[r²SCAN+rVV10] amorphous HfO2 with 6.7 OH per nm², surface Hf atom (bonded to 6 O, and to N of the adsorbate; 3.2 Å below the adsorbate-free surface's top heavy atom) beside intact adsorbed imidazole, coverage 0.84 per nm² (remark: one small patch, and a learned potential made the glass): min. Hf-O bond distance = 2.02 angstrom, longest Hf–O bond length = 2.30 angstrom, Hf(surface)-N(adsorbate) bond distance = 2.45 angstrom